Simulation summary

bare amorphous Al2O3, etch step COF2(g) → COF (on 1 Al and 1 O) + F (on 1 Al), with the surface's O-Al parted (COF2 breaking its C-F bond), 1.11 nm² cell by r²SCAN+rVV10 (remark: one patch of a glass that a learned potential made; the path starts from an adduct; the saddle covers only a later part of the step) => ZPE(TS) − ZPE(adsorbed reactant) -0.02 eV
Ta(110) with 7.3 F per nm² on its terrace, etch step *TaOF + *F → TaOF2(g) (the Ta is an adatom, and takes F from the terrace), 1.23 nm² cell by r²SCAN+rVV10 => ΔE_ZPE for the activation barrier -0.02 eV
otherwise bare Ge(001)-(2×1), reaction SnH2* → Sn* + H2(g) (elimination from an adsorbed fragment; the group's H leaves with one of its own H atoms) bridging the two atoms of one dimer (Ge and Ge), lateral cell area of 2.56 nm² by r²SCAN+rVV10 (remark: the surface rearranged as it relaxed) => zero-point correction to the activation barrier, from the start of the path -0.04 eV, zero-point energy correction to the reaction energy to the separated products -0.08 eV
Si(100)-(2×1), with one Cl on each dimer atom, etch step Cl2(g) → Cl (on the site's neighbour Si and the site's own Sn) + Cl (on the site's own Sn), with the surface's Si-Sn (the named bond) parted (the first reaction of Cl2 near the Sn-Si back bond of (*Si)2SnCl2; once the site has reacted with 1 Cl2; Sn in place of the reacting Si atom), 1.18 nm² cell by r²SCAN+rVV10 (remark: includes the strain of a crowded layer) => ZPE(TS) − ZPE(adsorbed reactant) -0.01 eV, vibrational zero-point correction to the saddle-point energy relative to the infinitely separated reactants 0.01 eV, ZPE correction to E_ads (before reaction) 0.01 eV, change in zero-point energy from the separated reactants to the product 0.04 eV
otherwise H-terminated diamond (110) surface, reaction Br* + H* → HBr(g) (recombinative desorption) at two bonded surface atoms (C-Br and C-H), lateral cell area of 1.07 nm² by r²SCAN+rVV10 (remark: the saddle covers only part of the step; the saddle may be that of another motion; the surface rearranged as it relaxed) => zero-point vibrational energy correction to the barrier height -0.22 eV
otherwise clean GaAs(110), reaction CH3* + H* → CH4(g) (recombinative desorption) at two bonded surface atoms (In-CH3 and As-H), 1.35 nm² cell by r²SCAN+rVV10 => zero-point vibrational energy correction to the barrier height -0.08 eV, zero-point energy correction to the reaction energy to the separated products 0.04 eV
bare AlN(10-10), etch step CH2F2(g) → CH2 (on 1 N) + 2 F (each on 1 Al), with the surface's Al-N formed, and Al-N parted (CH2F2 breaking its C-F bond), 0.93 nm² cell by r²SCAN+rVV10 (remark: crowded by its periodic images) => ZPE(TS) − ZPE(adsorbed reactant) -0.06 eV, vibrational zero-point correction to the saddle-point energy relative to the infinitely separated reactants -0.02 eV, ZPE correction to E_ads (before reaction) 0.03 eV, change in zero-point energy from the separated reactants to the product -0.01 eV
MgCl2 (10-14) surface, ligand transfer Cl* + SiI(CH3)3 → I* + SiCl(CH3)3, which hands I to a top Mg atom (originally bonded to 5 Cl), A = 1.56 nm² per surface cell by r²SCAN+rVV10 => zero-point vibrational energy correction to the barrier from the adsorbed state -0.01 eV, change in zero-point energy from the separated reactants to the transition state -0.01 eV, zero-point energy correction to the pre-reaction adsorption energy 0 eV, ΔZPE of reaction (separated reactants → separated products) 0.01 eV
β-Si3N4(0001) surface with 6.0 NH2/nm² and 6.0 NH/nm², reaction N-SiH(NMe2)2* + N → N-SiH(NMe2)(NMeCH2)* + NH (hydrogen abstraction by a radical; following N-H* + SiH(NMe2)3 → N-SiH(NMe2)2* + HNMe2; the grafted Si is bonded to one NH of the surface), lateral cell size 1.50 nm² by r²SCAN+rVV10 => ΔE_ZPE for the forward barrier from the adsorbed state -0.17 eV, ΔE_ZPE of the TS, referenced to infinitely separated reactants -0.15 eV, ΔZPE (separated reactants → separated products) -0.18 eV
aminated monoclinic HfO2(001) with bridging NH2 at 3.8 per nm² and bridging OH at 3.8 per nm², etch step *Hf + *OH + HF(g) → *Hf-F + H2O(g) (HF turning OH into H2O), A = 1.06 nm² per surface cell by r²SCAN+rVV10 (remark: the path doesn't form the gaseous product; the surface is metastable, as it has a lower form) => zero-point vibrational energy correction to the barrier from the adsorbed state -0.07 eV, change in zero-point energy from the separated reactants to the transition state 0.02 eV
α-cristobalite SiO2(101) with 4.9 Cl per nm², etch step (*O)2SiCl2 + HCl(g) → (*O)SiCl3 + *OH (HCl breaking the Si-O back bond; once the site has reacted with 1 HCl), 1.63 nm² cell by r²SCAN+rVV10 => ZPE(TS) − ZPE(adsorbed reactant) 0.04 eV, vibrational zero-point correction to the saddle-point energy relative to the infinitely separated reactants 0.07 eV, ZPE correction to E_ads (before reaction) 0.04 eV, change in zero-point energy from the separated reactants to the product 0.13 eV
otherwise H-covered Si(110), reaction PH2* + H* → PH* + H2(g) (elimination from an adsorbed fragment; the group's H leaves with the other site's H) at two bonded surface atoms (Ge-PH2 and Ge-H), 1.25 nm² cell by r²SCAN+rVV10 => zero-point-energy contribution to the activation barrier -0.12 eV
Si0.25Ge0.75(001) 2×1 surface with spectator H adatoms away from the reaction site, reaction Cl* + H* → HCl(g) (recombinative desorption) at neighbouring atoms of two dimers in one row (Si-Cl and Si-H), lateral cell area of 2.51 nm² by r²SCAN+rVV10 (remark: one random arrangement of the alloy) => zero-point vibrational energy correction to the barrier height -0.08 eV, zero-point energy correction to the reaction energy to the separated products -0.08 eV